Simulation summary

r²SCAN+rVV10 gives one K atom on free-standing monolayer 1H-MoSe2 with a vacancy of one Mo and three of its Se neighbours (cut from the upper face) (where it lands from below) a Bader charge of K of 0.86 e, a Hirshfeld moment of K of 0.03 μB, a net spin moment of 1 μB, a shortest K-Se distance of 3.40 Å and a shortest K-Mo distance of 3.63 Å.